Compound & Case & Theory & Remark & Stable defect charge at E$_{F}$ − E$_{V}$ = 0, with E$_{V}$ that of a-InGaZnO$_{4}$ [e] & Stable charge state at the CBM of amorphous InGaZnO$_{4}$ [e] \\
\hline
V_O–N complex near the a-SiO$_{2}$/a-InGaZnO$_{4}$ interface, model 2 & 3.2 Å into the a-InGaZnO$_{4}$ from interface 1 & hybrid DFT (HSE06) & one site in one model; shallow levels aren't counted & 1 & -1 \\
an O vacancy near the interface of amorphous Al2O3 on amorphous InGaZnO4 & 2.4 Å into the amorphous InGaZnO4 from interface 1 & TASK & one site in one model; shallow levels aren't counted; a nearby site is lower; a lower state of another sort isn't counted; a lower structure may be missing & 2 & 0.00 \\